DFT results

Within LC-ωPBE-D3(BJ)/SMD//B3LYP-D4 with no outer waters, the aqueous conversion of [Ge(C3H3O4)(OH)3] (tetrahedral, singlet, ligand bound by 1 carboxyl O, protonated at carboxyl O) to [Ge(C3H2O4)(OH)2(H2O)] (trigonal bipyramidal, singlet, ligand bound by 2 carboxyl O) (balanced by liquid water; ligand, in any protonation state: malonate) (remark: not checked against measurements) is found to have a standard Gibbs energy change at 25 °C of 13.9 kJ/mol.